Calculated properties

Crystal & Symmetry & System & Functional & Only thermodynamically stable charge state [e] \\
\hline
zincblende InP & No. 216 & Y atom occupying an In lattice site & DD-RSH-CAM & 0.00 \\
In4AsP3 & P-43m & N on P's site, an ordered alloy & r2SCAN+rVV10 with HSE06 band edges & 0.00 \\